Simulation summary

scalar-relativistic LDA predicts that an isolated pair of neutral Be and K atoms (lowest electronic state found, relative to the separate atoms) (remark: not checked against measurements) has an interaction potential at an internuclear distance of 2.2 Å of 0.916 eV, an interaction potential at an internuclear distance of 2.4 Å of 0.420 eV, an interaction potential at an internuclear distance of 2.6 Å of -0.025 eV, an interaction potential at an internuclear distance of 2.8 Å of -0.275 eV and an interaction potential at an internuclear distance of 3 Å of -0.397 eV.

PBEsol ΔSCF on r²SCAN+rVV10 geometries predicts that an O atom (in C4H11O2Si; bonded to C and Si; accepting an H bond from O) of the adsorbed product of the step O-Si(nPr)(OMe)2* + H2O → O-Si(nPr)(OH)(OMe)* + MeOH (earlier: Si(nPr)(OMe)3 binds at O-H and loses OMe as MeOH) on α-cristobalite SiO2(101) with 4.9 single silanols per nm² (coverage 0.61 per nm²) (remark: its lab check passed, but had no case like this; the product may have lower forms) has an O 1s core-level binding energy (CLBE, from the surface's pre-adsorption vacuum level, aligned to one measured peak) of 538.17 eV and an O 1s core-level shift with respect to the substrate line of 0.22 eV.

rev-vdW-DF2 with HSE06 band edges predicts that a F interstitial defect in CuAu-I Ga0.5Al0.5As (an ordered alloy, with the pure elements as reservoirs) (remark: a lower state may be missing; not checked against measurements) has a defect formation energy with E_F halfway between the VBM and CBM of -2.98 eV and a most stable charge state with the Fermi level at midgap of -1 e.

ωB97X-D3(BJ) gives gaseous Al(vinyl)3⁺ (doublet, cation of: trivinylaluminium) a zero-point vibrational energy of 3.386 eV.

r2SCAN gives C on Si's site next to P on Si's site in beta-Si3N4 (P63/m) (charge -3, atom: N with 1 P at 1.53 Å and 1 Si at 1.64 Å, 1.5 Å from the defect) a N Bader charge q (ground state) of -2.16 e and a Bader charge difference Δq of N (defective minus pristine crystal) of 0.15 e.

HSE06 predicts that a substitutional O impurity at the P site in zinc-blende AlP (remark: this method missed its lab check on levels) has a PL FWHM (300 K, hole capture, initial charge 0) of 0.40 eV.

r²SCAN-D4//ωB97X-D3(BJ) predicts that the gas-phase dissociative ionization e⁻ + AlH3(OH2) → AlH2(OH2)⁺ + H + 2 e⁻ (remark: not checked against measurements) has a 0 K thermochemical threshold energy of 9.30 eV.

LAK on r²SCAN geometries predicts that an O atom (bonded to 3 In and 1 Ga; 3.45 Å from the defect) at an O vacancy (charge 0; the missing O was bonded to 1 In, 1 Ga and 2 Zn; nearest metals Zn at 1.5 Å, Ga at 1.7 Å, In at 1.9 Å, Zn at 2.6 Å and Zn at 3.6 Å) in amorphous multicomponent oxide with In, Ga and Zn cations in a mole ratio of 2:1:2 (remark: such values missed their lab check; a learned potential made the glass) has a C_Q(¹⁷O) of 1.98 MHz.

rev-vdW-DF2 gives SiCl3OCH(CH2N(CH3)2)(CH3) on Si-terminated NiSi2(111) a d_min(N–Si), adsorbate N to surface Si of 2.12 Å, an intramolecular C–C bond length of the adsorbed species of 1.52 Å, a longest carbon-nitrogen bond length in the adsorbate of 1.49 Å, an internal C-O bond length of the adsorbate of 1.45 Å, an internal O-Si bond length of the adsorbate of 1.62 Å and a longest silicon-chlorine bond length in the adsorbate of 2.05 Å.

r2SCAN gives monoclinic HfO2, space group P21/c, doped with magnesium (3.12% of cation sites) and containing 1.56% compensating oxygen vacancies (clamped to the polar phase's (111) plane at -1% biaxial strain, in its own lowest orientation, one quasi-random Hf31MgO63 cell) (remark: not checked against measurements; the monoclinic phase is strongly distorted) a min(a_pc, b_pc, c_pc) of 5.045 Å, an intermediate pseudocubic lattice parameter of 5.161 Å and a maximum pseudocubic lattice parameter of 5.373 Å.

r²SCAN on r²SCAN+rVV10 geometries predicts that a C atom (bonded to 3 H and C; one of 2 alike) of intact adsorbed iPrOH on uncovered (110) face of molybdenum (coverage 0.89 per nm²) (remark: the hole is probably overscreened in this small cell) has a QTAIM charge of C in the presence of the core hole, including the hole's charge of -1.12 e and a core-hole-induced increase in the adsorbate's Bader electron count (overestimates CT) of 0.38.

rev-vdW-DF2 predicts that the (101) face of NiSi (Pnma, no. 62) (outer planes as cut: Ni/Ni/Ni/Ni at depths of 0.0/0.1/1.4/1.5 Å, axes: 5.2 × 3.4 × 5.6 Å) (remark: not checked against measurements) has a surface formation energy (at mid-range chemical potentials) of 3.6 J/m^2, a surface formation energy (Si-poor limit) of 3.4 J/m^2 and a surface formation energy (Si-rich limit) of 3.8 J/m^2.